At the r2SCAN meta-GGA level, Zr2Ag3 (P4/nmm) shows a theoretical bandgap energy of 0.00 eV.
At the r2SCAN meta-GGA level, hexagonal magnesium diboride shows an Ep,mid/Ep,max of the three principal plasma energies of 1, a fraction of incident solar radiation absorbed by a flat surface of 27 %, a daylight transmittance at a film thickness of 10 nm of 61 %, a −ε1/ε2 at 633 nm of 1.34, a reflectance (633 nm) of 69 % and a reflectance difference between polarizations at 633 nm of 35 points.
According to r2SCAN meta-GGA, the (201) surface of BaPd2S4 (P21/m) has a valence band maximum below the vacuum level of 4.65 eV.
At the r2SCAN meta-GGA level, TiHf3Ra4O12 (P4/mmm) shows a G of 109 GPa and an E-modulus of 269 GPa.
At the AMSET without the carriers' screening of phonons (r²SCAN's bands fitted to HSE06's, with spin-orbit coupling) level, Ga2AgNaO4 (P-3m1) (temperature: 900, bands: hse06, carriers: electrons, doping: 19) shows a S (AMSET, ne = 10¹⁹ cm⁻³, T = 900 K) of -305 μV/K, a (S²σ)_max (n-type, T = 900 K, AMSET) of 2.0 μW/(cm K²), a (S²σ)_max along the best-performing axis (n-type, T = 900 K, AMSET) of 2.1 μW/(cm K²), an AMSET n-type PF_best/PF_worst at 900 K and the optimal doping for the best axis of 1.1 and a ZT at optimal n-type doping (T = 900 K, assumed κL) of 0.17.
At the HSE06 hybrid DFT level, ZnLi2SiTe4 (I-4) shows a theoretical smallest direct gap of 2.64 eV.
At the an optimally tuned hybrid (PBE-based, with a spin-orbit correction) level, Al2Cu2Te3S (C2) shows a theoretical optimally tuned hybrid-functional separation between the lowest direct gap and the fundamental gap of 0.00 eV.
At the r²SCANh, of the electrons alone, at long wavelengths level, holmium stannate (Fd-3m) shows a birefringence Δn of 0.000 and a n of 1.960.
At the r²SCAN+rVV10 level, the (102) surface of Hg3BeS4 (I-42m) shows a specific surface energy of 0.43 J/m^2.
According to r2SCAN meta-GGA, CuGd2KS4 (Cmcm) has a net magnetic moment μ of 0.00 μB/atom.
According to HSE06 hybrid DFT, Sn2Sc2Sr2O (I4/mmm) has a theoretical bandgap energy of 0.00 eV.
At the rev-vdW-DF2 level, InBi3Se6 (R3m) shows a volumetric mass density of 7.17 g/cc and an energy relative to competing phases of 1 meV/atom.